DFT results

Q: What does DFT (r2SCAN) give for trigonal GeSe<sub>2</sub> in P3<sub>1</sub>21 (remark: doubtful: the cell is unstable against strain in DFT)?
A: The G<sub>H</sub> is 12.20 GPa, the Hill-averaged Young's modulus is 31.58 GPa, the second-order elastic constant C<sub>11</sub> is 37.86 GPa, the second-order elastic constant C<sub>12</sub> is 19.57 GPa, the second-order elastic constant C<sub>13</sub> is 9.98 GPa and the second-order elastic constant C<sub>33</sub> is 83.20 GPa.
When GeSe2 (amorphous) is measured, the shear modulus is 11 GPa and the Young's modulus is 27.5 GPa.

Q: What does MACE-MPA-0 (machine-learned potential) give for tetragonal Ca<sub>5</sub>In<sub>4</sub>Sn in P4/mmm?
A: The G<sub>H</sub> is 18.88 GPa, the Hill-averaged Young's modulus is 47.32 GPa, the second-order elastic constant C<sub>11</sub> is 45.59 GPa, the second-order elastic constant C<sub>12</sub> is 24.97 GPa, the second-order elastic constant C<sub>13</sub> is 25.24 GPa and the second-order elastic constant C<sub>33</sub> is 45.67 GPa.

Q: What does SevenNet-l3i5 (machine-learned potential) give for tetragonal Cu<sub>2</sub>La<sub>3</sub> in I4/mmm (remark: doubtful: it relaxed to a cell whose proportions differ from the given one's by over 8%)?
A: The G<sub>H</sub> is 12.11 GPa, the Hill-averaged Young's modulus is 33.20 GPa, the second-order elastic constant C<sub>11</sub> is 60.32 GPa, the second-order elastic constant C<sub>12</sub> is 29.83 GPa, the second-order elastic constant C<sub>13</sub> is 34.19 GPa and the second-order elastic constant C<sub>33</sub> is 69.27 GPa.

Task: estimate the MACE-MPA-0 (machine-learned potential) result for orthorhombic AuBi<sub>4</sub>Pd<sub>5</sub> in Immm.
Answer: G<sub>H</sub> 14.22 GPa, Hill-averaged Young's modulus 40.42 GPa, Voigt-Reuss-Hill Poisson ratio ν<sub>VRH</sub> 0.421, v<sub>L</sub> (polycrystal) 2.950 km s⁻¹, shear sound speed (polycrystalline) 1.091 km s⁻¹ and Debye temperature Θ<sub>D</sub> from the average sound velocity 132.1 K

Task: estimate the PET-OMat-S (machine-learned potential) result for tetragonal Ge<sub>3</sub>VZr<sub>4</sub> in I4/mcm.
Answer: G<sub>H</sub> 53.74 GPa, Hill-averaged Young's modulus 141.0 GPa, second-order elastic constant C<sub>11</sub> 218.2 GPa, second-order elastic constant C<sub>12</sub> 103.1 GPa, second-order elastic constant C<sub>13</sub> 64.15 GPa and second-order elastic constant C<sub>33</sub> 229.2 GPa

Q: What does EAM (force field) give for tetragonal Ni<sub>4</sub>Pd<sub>3</sub>Pt in I4/mmm?
A: The G<sub>H</sub> is 53.13 GPa, the Hill-averaged Young's modulus is 144.3 GPa, the second-order elastic constant C<sub>11</sub> is 214.5 GPa, the second-order elastic constant C<sub>12</sub> is 141.3 GPa, the second-order elastic constant C<sub>13</sub> is 154.1 GPa and the second-order elastic constant C<sub>33</sub> is 201.6 GPa.

Q: What does DFT-PBEsol give for tetragonal AgAlLiS<sub>4</sub>Sc in I-4 (at the lattice parameters of LiAgAlGaS<sub>4</sub>)?
A: The G<sub>H</sub> is 10.13 GPa, the Hill-averaged Young's modulus is 28.90 GPa, the second-order elastic constant C<sub>11</sub> is 77.83 GPa, the second-order elastic constant C<sub>12</sub> is 66.06 GPa and the second-order elastic constant C<sub>13</sub> is 60.51 GPa.

Q: What does PET-OMAD-S (machine-learned potential) give for orthorhombic NbSi<sub>2</sub>Zr<sub>3</sub> in Cmcm?
A: The G<sub>H</sub> is 74.89 GPa, the Hill-averaged Young's modulus is 186.7 GPa, the Voigt-Reuss-Hill Poisson ratio ν<sub>VRH</sub> is 0.246, the v<sub>L</sub> (polycrystal) is 5.857 km s⁻¹, the shear sound speed (polycrystalline) is 3.397 km s⁻¹ and the Debye temperature Θ<sub>D</sub> from the average sound velocity is 428.1 K.

Q: What does MACE-MPA-0 (machine-learned potential) give for tetragonal Cd<sub>5</sub>FeY in P4/mmm (at the lattice parameters of YFeIn<sub>5</sub>)?
A: The G<sub>H</sub> is 24.08 GPa, the Hill-averaged Young's modulus is 61.98 GPa, the Voigt-Reuss-Hill Poisson ratio ν<sub>VRH</sub> is 0.287, the v<sub>L</sub> (polycrystal) is 3.326 km s⁻¹, the shear sound speed (polycrystalline) is 1.819 km s⁻¹ and the Debye temperature Θ<sub>D</sub> from the average sound velocity is 212.2 K.

Q: What does PET-OMAD-S (machine-learned potential) give for tetragonal Pb<sub>4</sub>S<sub>3</sub>Se<sub>2</sub>Zn in I4/mmm?
A: The G<sub>H</sub> is 12.40 GPa, the Hill-averaged Young's modulus is 33.50 GPa, the second-order elastic constant C<sub>11</sub> is 71.94 GPa, the second-order elastic constant C<sub>12</sub> is 41.72 GPa, the second-order elastic constant C<sub>13</sub> is 7.37 GPa and the second-order elastic constant C<sub>33</sub> is 81.27 GPa.

Q: What does PET-OMat-S (machine-learned potential) give for hexagonal Co<sub>5</sub>FeGe<sub>3</sub> in P6<sub>3</sub>/mcm?
A: The G<sub>H</sub> is 47.93 GPa, the Hill-averaged Young's modulus is 131.9 GPa, the second-order elastic constant C<sub>11</sub> is 287.6 GPa, the second-order elastic constant C<sub>12</sub> is 174.4 GPa, the second-order elastic constant C<sub>13</sub> is 100.8 GPa and the second-order elastic constant C<sub>33</sub> is 274.9 GPa.

Task: estimate the SevenNet-0 (machine-learned potential) result for monoclinic Al<sub>2</sub>Li<sub>2</sub>SeTe<sub>3</sub> in C2.
Answer: G<sub>H</sub> 11.64 GPa, Hill-averaged Young's modulus 30.56 GPa, Voigt-Reuss-Hill Poisson ratio ν<sub>VRH</sub> 0.313, v<sub>L</sub> (polycrystal) 3.353 km s⁻¹, shear sound speed (polycrystalline) 1.748 km s⁻¹ and Debye temperature Θ<sub>D</sub> from the average sound velocity 189.8 K

Task: estimate the WC result for tetragonal O<sub>4</sub>SiSr<sub>2</sub> in I4/mmm.
Answer: G<sub>H</sub> 84.20 GPa, Hill-averaged Young's modulus 210.2 GPa, second-order elastic constant C<sub>11</sub> 230.6 GPa, second-order elastic constant C<sub>12</sub> 92.89 GPa and second-order elastic constant C<sub>13</sub> 88.83 GPa

Task: estimate the DFT-PBEsol result for ilmenite O<sub>3</sub>SnZn.
Answer: G<sub>H</sub> 46.22 GPa, Hill-averaged Young's modulus 126.7 GPa, second-order elastic constant C<sub>11</sub> 294.0 GPa, second-order elastic constant C<sub>12</sub> 150.3 GPa and second-order elastic constant C<sub>13</sub> 100.2 GPa

Q: What does DFT (LDA) give for β-BrNZr?
A: The G<sub>H</sub> is 28.42 GPa, the Hill-averaged Young's modulus is 73.50 GPa, the second-order elastic constant C<sub>11</sub> is 185.9 GPa, the second-order elastic constant C<sub>12</sub> is 83.02 GPa and the second-order elastic constant C<sub>13</sub> is 20.37 GPa.

Q: What does PET-OMat-S (machine-learned potential) give for hexagonal C<sub>2</sub>GaSiZr<sub>4</sub> in P-6m2?
A: The G<sub>H</sub> is 77.00 GPa, the Hill-averaged Young's modulus is 191.8 GPa, the second-order elastic constant C<sub>11</sub> is 229.8 GPa, the second-order elastic constant C<sub>12</sub> is 83.70 GPa, the second-order elastic constant C<sub>13</sub> is 79.21 GPa and the second-order elastic constant C<sub>33</sub> is 192.9 GPa.

Task: estimate the PET-OMat-S (machine-learned potential) result for tetragonal Al<sub>3</sub>CoCu<sub>8</sub>Ti<sub>4</sub> in P4/mmm.
Answer: G<sub>H</sub> 37.63 GPa, Hill-averaged Young's modulus 102.7 GPa, second-order elastic constant C<sub>11</sub> 133.6 GPa, second-order elastic constant C<sub>12</sub> 120.8 GPa, second-order elastic constant C<sub>13</sub> 122.5 GPa and second-order elastic constant C<sub>33</sub> 145.6 GPa

Task: estimate the PET-OMat-S (machine-learned potential) result for tetragonal LaN<sub>4</sub>Na<sub>2</sub>Re in I-4.
Answer: G<sub>H</sub> 21.52 GPa, Hill-averaged Young's modulus 56.92 GPa, second-order elastic constant C<sub>11</sub> 79.09 GPa, second-order elastic constant C<sub>12</sub> 32.59 GPa, second-order elastic constant C<sub>13</sub> 46.22 GPa and second-order elastic constant C<sub>33</sub> 73.92 GPa

Q: What does SevenNet-l3i5 (machine-learned potential) give for tetragonal Pd<sub>4</sub>W in I4/m?
A: The G<sub>H</sub> is 54.91 GPa, the Hill-averaged Young's modulus is 151.0 GPa, the second-order elastic constant C<sub>11</sub> is 273.4 GPa, the second-order elastic constant C<sub>12</sub> is 160.5 GPa, the second-order elastic constant C<sub>13</sub> is 176.1 GPa and the second-order elastic constant C<sub>33</sub> is 235.1 GPa.

Task: estimate the DFT-PBEsol result for monoclinic GaI<sub>4</sub>In<sub>2</sub>Li in P2/m.
Answer: G<sub>H</sub> 8.77 GPa, Hill-averaged Young's modulus 22.86 GPa, Voigt-Reuss-Hill Poisson ratio ν<sub>VRH</sub> 0.303, v<sub>L</sub> (polycrystal) 2.512 km s⁻¹ and shear sound speed (polycrystalline) 1.336 km s⁻¹

Task: estimate the rVV10 result for alpha-Bi<sub>2</sub>O<sub>5</sub>Se in Aem2.
Answer: G<sub>H</sub> 25.81 GPa, Hill-averaged Young's modulus 66.54 GPa and Voigt-Reuss-Hill Poisson ratio ν<sub>VRH</sub> 0.289

Q: What does SevenNet-0 (machine-learned potential) give for monoclinic AlInS<sub>8</sub>W<sub>2</sub> in C2/m (C2/m ordering, 100% unlike pairs)?
A: The G<sub>H</sub> is 24.60 GPa, the Hill-averaged Young's modulus is 65.07 GPa, the maximum zone-centre phonon frequency ω<sub>max</sub> of the modelled cell is 418.3 cm⁻¹, the relative energy E<sub>rel</sub> (reference: Cm ordering) is -0.246 meV atom⁻¹, the Voigt-Reuss-Hill Poisson ratio ν<sub>VRH</sub> is 0.323 and the v<sub>L</sub> (polycrystal) is 4.313 km s⁻¹.

Q: What does PET-MAD-S 1.6 (machine-learned potential) give for CHf<sub>2</sub>Se MAX phase?
A: The G<sub>H</sub> is 120.6 GPa, the Hill-averaged Young's modulus is 287.0 GPa, the second-order elastic constant C<sub>11</sub> is 294.1 GPa, the second-order elastic constant C<sub>12</sub> is 69.43 GPa, the second-order elastic constant C<sub>13</sub> is 84.69 GPa and the second-order elastic constant C<sub>33</sub> is 324.0 GPa.

Q: What does SevenNet-l3i5+D3(BJ) (machine-learned potential) give for trigonal Ga<sub>2</sub>Mg<sub>2</sub>O<sub>2</sub>Se<sub>3</sub> in P-3m1?
A: The G<sub>H</sub> is 15.02 GPa, the Hill-averaged Young's modulus is 39.78 GPa, the second-order elastic constant C<sub>11</sub> is 97.18 GPa, the second-order elastic constant C<sub>12</sub> is 44.72 GPa, the second-order elastic constant C<sub>13</sub> is 15.92 GPa and the second-order elastic constant C<sub>33</sub> is 39.67 GPa.

Q: What does DFT (r2SCAN) give for tetragonal Si in P4<sub>3</sub>2<sub>1</sub>2?
A: The G<sub>H</sub> is 69.33 GPa, the Hill-averaged Young's modulus is 163.3 GPa, the second-order elastic constant C<sub>11</sub> is 214.4 GPa, the second-order elastic constant C<sub>12</sub> is 28.34 GPa and the second-order elastic constant C<sub>13</sub> is 39.40 GPa.
In the lab, Si (Fd-3m) shows a shear modulus of 68.1 GPa (isotropic-solid value). In the lab, Si (phase not stated) shows a Young's modulus of 165 GPa (melt-infiltrated phase in composite matrix, nanoindentation).

Task: estimate the MACE-MPA-0 (machine-learned potential) result for Sc2Ir3Sn2 in R3m.
Answer: G<sub>H</sub> 61.61 GPa, Hill-averaged Young's modulus 161.8 GPa, second-order elastic constant C<sub>11</sub> 237.8 GPa, second-order elastic constant C<sub>12</sub> 117.2 GPa, second-order elastic constant C<sub>13</sub> 91.22 GPa and second-order elastic constant C<sub>33</sub> 227.8 GPa

Q: What does DFT (LDA) give for rock-salt NY in Fm-3m?
A: The G<sub>H</sub> is 133.8 GPa, the Hill-averaged Young's modulus is 321.2 GPa, the second-order elastic constant C<sub>11</sub> is 367.8 GPa, the second-order elastic constant C<sub>12</sub> is 84.31 GPa, the second-order elastic constant C<sub>44</sub> is 128.7 GPa and the Voigt-Reuss-Hill Poisson ratio ν<sub>VRH</sub> is 0.201.

Task: estimate the SevenNet-l3i5 (machine-learned potential) result for SrPtAg4 in P-6m2.
Answer: G<sub>H</sub> 26.60 GPa, Hill-averaged Young's modulus 71.29 GPa, second-order elastic constant C<sub>11</sub> 98.64 GPa, second-order elastic constant C<sub>12</sub> 52.44 GPa, second-order elastic constant C<sub>13</sub> 58.44 GPa and second-order elastic constant C<sub>33</sub> 147.6 GPa

Task: estimate the DFT-PBEsol result for Sr2NaAuO4 in P4/mmm.
Answer: G<sub>H</sub> 49.73 GPa, Hill-averaged Young's modulus 126.4 GPa, Voigt-Reuss-Hill Poisson ratio ν<sub>VRH</sub> 0.271, v<sub>L</sub> (polycrystal) 4.925 km s⁻¹ and shear sound speed (polycrystalline) 2.759 km s⁻¹

Q: What does MACE-MPA-0 (machine-learned potential) give for trigonal As<sub>2</sub>Mg<sub>6</sub>Mn in P3?
A: The G<sub>H</sub> is 13.11 GPa, the Hill-averaged Young's modulus is 35.88 GPa, the maximum zone-centre phonon frequency ω<sub>max</sub> of the modelled cell is 271.1 cm⁻¹, the energy measured from that of the P-62m ordering with an unlike-pair fraction of 50% is 25.10 meV atom⁻¹, the Voigt-Reuss-Hill Poisson ratio ν<sub>VRH</sub> is 0.369 and the v<sub>L</sub> (polycrystal) is 4.471 km s⁻¹.

Task: estimate the PET-OMat-S+D3(BJ) (machine-learned potential) result for Al3Se2S in P3m1 (on the lattice of Ga3Se2S).
Answer: G<sub>H</sub> 22.40 GPa, Hill-averaged Young's modulus 54.98 GPa, second-order elastic constant C<sub>11</sub> 96.95 GPa, second-order elastic constant C<sub>12</sub> 22.69 GPa, second-order elastic constant C<sub>13</sub> 11.41 GPa and second-order elastic constant C<sub>33</sub> 43.46 GPa

Task: estimate the MACE-MPA-0 (machine-learned potential) result for Ca2LaNbO6 in P21/c.
Answer: G<sub>H</sub> 52.28 GPa, Hill-averaged Young's modulus 137.2 GPa, Voigt-Reuss-Hill Poisson ratio ν<sub>VRH</sub> 0.313, v<sub>L</sub> (polycrystal) 6.374 km s⁻¹, shear sound speed (polycrystalline) 3.328 km s⁻¹ and Debye temperature Θ<sub>D</sub> from the average sound velocity 456.1 K